Task: estimate the DFT (PBE) result for AgGaO6Ti2 in P4/mmm.
Answer: computed band gap 0.00 eV

Task: estimate the RPBE result for a sheet of GeSb2STe3.
Answer: computed minimum direct band gap 0.481 eV

Q: What does rev-vdW-DF2 give for Ge2SbGaTe5 in P3m1 (-3% biaxial strain in the (0001) plane)?
A: The ⟨σ∥⟩ (tension positive) is -2.376 GPa.

Task: estimate the DFT (LDA) result for CN3Ti8 in C222 (+3.6% biaxial strain in the (001) plane).
Answer: DOS near EF (about ±0.4 eV) 0.519 states/eV per atom, strain energy per atom 29.64 meV per atom and ⟨σ∥⟩ (tension positive) 10.41 GPa

Q: What does MACE-MPA-0 (machine-learned potential) give for Hf3MoSi4 in Pm (remark: without LO-TO splitting)?
A: The maximum zone-center phonon frequency (no LO-TO splitting) is 367 cm^-1.

Q: What does DFT (r2SCAN) give for CNTaTi in P4/mmm?
A: The volumetric mass density is 10.18 g cm⁻³, the average distance from each atom to its closest neighbor is 2.179 Å, the a is 3.082 Å, the unit-cell parameter c is 4.376 Å and the mean bond length between the Ti site and its 6 nearest neighbours is 2.182 Å.

Q: What does DFT (PBE) give for Mo2Ga3 in P4/m?
A: The ΔHf is 0.00 eV per atom.

Task: estimate the DFT (PBE) result for Co5SiC2 in I4/mcm.
Answer: average volume per atom 9.2 Å³/atom

Task: estimate the PBE+U result for MnBiVO5 in P-1.
Answer: net magnetic moment μ 0.62 Bohr magnetons per atom

Task: estimate the DFT (PBEsol) result for InGaAl3P5 in Imm2 (on the lattice of InGaAl3As5).
Answer: directionally averaged hole effective mass (harmonic mean) 0.249 m_0

Q: What does DFT (PBE) give for cubic Ca2Ge (+3% biaxial strain in the (001) plane)?
A: The strain energy per atom is 14.23 meV per atom and the ⟨σ∥⟩ (tension positive) is 2.406 GPa.

Q: What does DFT (PBEsol) give for ordered AlP0.5Sb0.5 in P3m1 (remark: without LO-TO splitting)?
A: The maximum zone-center phonon frequency (no LO-TO splitting) is 411 cm^-1.

Task: estimate the DFT (PBEsol) result for S3W in P6/mmm.
Answer: average volume per atom 27.3 Å³/atom

Task: estimate the r2SCAN+rVV10 result for MoSn4S10 in P-3m1.
Answer: DOS near EF (about ±0.4 eV) 0.204 states/eV per atom

Q: What does PET-OMAD-S (machine-learned potential) give for BiCsO8Re2 in P-3m1?
A: The average volume per atom is 22.2 Å³/atom.

Q: What does DFT (PBEsol) give for Al3Ti in I4/mmm (on the lattice of VAl3)?
A: The minimum optical phonon frequency ω_min at the Γ point (imaginary modes negative) is 231.3 cm^-1.

Task: estimate the DFT (LDA) result for LaO3Sc in P3m1 (remark: doubtful: it includes the strain energy of another functional's geometry).
Answer: ΔHf -3.69 eV per atom

Task: estimate the DFT (PBE) result for CGaGeTa in R3m.
Answer: average volume per atom 17.3 Å³/atom

Task: estimate the TASK result for Ga2InP3 in R3 (at 4.5 GPa).
Answer: computed minimum direct band gap 2.056 eV

Task: estimate the DFT (LDA) result for O8ScSi2V in I-4m2.
Answer: average volume per atom 9.6 Å³/atom

Task: estimate the GFN1-xTB (tight binding) result for CSi9 in Imm2 (+4.5% shear strain between [001] and [010]).
Answer: strain energy per atom 8.298 meV per atom and shear stress 3.031 GPa

Task: estimate the PBE+rVV10L result for SeTeW in P3m1 (-3.6% biaxial strain in the (0001) plane).
Answer: strain energy per atom 38.40 meV per atom and ⟨σ∥⟩ (tension positive) -7.821 GPa

Q: What does DFT (PBE) give for AsIn3P2 in P63mc?
A: The computed band gap is 0.42 eV.

Q: What does DFT (PBEsol) give for an isolated sheet of AsBrW (+1% biaxial strain in its plane)?
A: The E_vac − EF is 4.42 eV.

Q: What does DFT (PBE) give for Ga3AsSb2 in Imm2?
A: The ΔHf is -0.22 eV per atom.

Task: estimate the DFT (PBEsol) result for a sheet of GeSnS2Se2 (+2.4% biaxial strain in its plane) (remark: without LO-TO splitting).
Answer: maximum zone-center phonon frequency (no LO-TO splitting) 331 cm^-1

Task: estimate the PET-OMAD-S+D3(BJ) (machine-learned potential) result for ordered CdSe0.5Te0.5 in P-4m2 (-2.4% biaxial strain in the (001) plane, other dimensions held).
Answer: minimum optical phonon frequency ω_min at the Γ point (imaginary modes negative) 12.58 cm^-1

Q: What does DFT (PBE) give for ordered Si0.5Ge0.125Sn0.375 in Cm (-1.2% biaxial strain in the (001) plane)?
A: The average volume per atom is 25.8 Å³/atom.

Q: What does DFT (LDA) give for SSeZr in I212121 (remark: doubtful: it relaxed to a cell whose proportions differ from the given one's by over 8%)?
A: The average volume per atom is 28.0 Å³/atom.

Q: What does PET-OMat-S (machine-learned potential) give for zinc-blende GaAs in F-43m?
A: The bulk modulus B0 is 59 GPa.
Measurements on it find a bulk modulus of 76.9 GPa (extrapolated to 0 K).

Task: estimate the DFT (PBE) result for Mn2Te4Zn in Fd-3m.
Answer: a 11.49 Å, volumetric mass density 6.002 g cm⁻³ and average distance from each atom to its closest neighbor 2.697 Å
Experiment gives it a = 11 Å (spinel, sample contains ZnTe and unknown impurity, X-ray diffraction).

Task: estimate the PET-OMat-S (machine-learned potential) result for HfIrO8V2 in C2/m.
Answer: GH 95.63 GPa and Young's modulus E in the Hill approximation 251.6 GPa